DFT results

According to PBEsol, an isolated W atom on Rh(111) precovered with 1/4 monolayer of O (remark: a lower site may have been missed; the added element's arrangement is assumed) has a distance to the nearest Rh atom (at the easiest hop's saddle) of 2.25 Å, a height above the clean surface's outermost atom (at the easiest hop's saddle) of 0.36 Å, a Bader charge (at the easiest hop's saddle) of 0.88 e and a magnitude of its Hirshfeld spin moment (at the easiest hop's saddle) of 0.00 μB.